Calculated properties

Formula & Functional & Specific interfacial energy [J m-2] \\
\hline
PtGe on top of AlGaSb2(001) & r2SCAN meta-GGA & 0.03 \\
VPd2 on top of Ge(111) & r2SCAN meta-GGA & 0.10 \\
WSi2 on top of AlGaAs2(001) & r2SCAN meta-GGA & 2.33 \\
Sn on top of BP(110) & r2SCAN meta-GGA & 1.42 \\
ZrAg on top of AlN(0001) & r2SCAN meta-GGA & 2.12 \\
Mo5Si3 on CdTe(001) & r2SCAN meta-GGA & 1.58 \\
Mo5Si3 on Si(111), with segregated Ca & r2SCAN meta-GGA & 0.85 \\
TiPt3 on top of Si(111) & r2SCAN meta-GGA & 0.09 \\
Rh on top of AlGaN2(0001) & r2SCAN meta-GGA & 1.10 \\
LaB6 on top of Ga2AsP(110) & r2SCAN meta-GGA & 1.40 \\
PdSi on top of Si(110), with S segregation & r2SCAN meta-GGA & 0.72 \\
ErGa2 on top of 4H-SiC(0001) & r2SCAN meta-GGA & 1.64 \\